r²SCAN+rVV10 predicts that rhombohedral CaSnH12P6O12 (space group R-3, rhombohedral) has a mean Bader charge (Ca) of 1.69 e, a mean Bader charge (Sn) of 2.69 e, a mean Bader charge (H) of -0.56 e, a mean Bader charge (P) of 3.43 e and a mean Bader charge (O) of -1.52 e.
r²SCAN+rVV10 gives monoclinic Mo6CuTe6 (space group C2/m, monoclinic) a resistivity times mean free path along worst axis of 147 ×10⁻¹⁶ Ω m².
r²SCAN+rVV10 predicts that tetragonal Bi4AuPt3Sr2 (space group P-4m2, tetragonal) has a plasma frequency of 3.79 eV, a rms Fermi velocity of 6.11 ×10⁵ m/s, a resistivity times mean free path of 22.1 ×10⁻¹⁶ Ω m², a lowest plasma frequency of 2.57 eV, a highest plasma frequency of 4.26 eV and a resistivity times mean free path along best axis of 18.1 ×10⁻¹⁶ Ω m².
r²SCAN+U predicts that tetragonal MnTl2F5 (space group P4/mmm, tetragonal) has an electron effective mass of 2.20 electron masses.